First-principles data

missing O atom with added H near the SiO2/Si(001) interface (model 3), at a depth of 0.3 Å in the Si from interface 1 by HSE06 hybrid DFT (remark: one site in one model; not checked against measurements) → energy released on trapping interstitial hydrogen from 8.3 Å inside the silicon (positive if bound, Fermi energy at the silicon valence band top) 1.13 eV, H binding energy referenced to an interstitial site 8.3 Å inside the Si (Fermi level at the center of the Si bandgap, positive if favorable) 1.13 eV, hydrogen binding energy relative to its interstitial position 8.3 Å into the silicon (Fermi energy at the conduction-band minimum of Si, positive if favourable) 1.10 eV